DFT results

| compound | system | functional | remark | change in vacuum level on adsorption (after minus before) [eV] |
|---|---|---|---|---|
| (101) face of alpha-cristobalite SiO2 carrying 4.9 hydroxyls per square nanometre as single silanols | intact adsorbed Hf(NEt2)4, θ = 0.61 nm⁻² | r2SCAN on r2SCAN+rVV10 geometries | at best metastable, as a reacted form is lower | -0.72 |